strained cells' levels (r2SCAN, without spin-orbit coupling) gives NaAgGa2O4 (I-4) a deformation potential constant E1 for electrons of 2.6 eV.
r²SCAN predicts that the (010) BaLaGaO4 surface (Cmc21, No. 36) has an E_vac − E_VBM of 3.88 eV.